Calculated properties

1. Fe$_{0.5}$Al$_{0.5}$Pt$_3$ (Pm$\bar{3}$m), random alloy: DFT-r2SCAN site-averaged size of the atomic-sphere spin moment on iron 3.62 Bohr magnetons, site-averaged size of the atomic-sphere spin moment on platinum 0.06 Bohr magnetons
2. orthorhombic Ca$_5$Ga$_6$O$_{14}$(100) surface (Cmc2$_1$), 2 O termination above CaGa, from the bulk band edges: DFT-HSE06 electron affinity (EA) 1.56 eV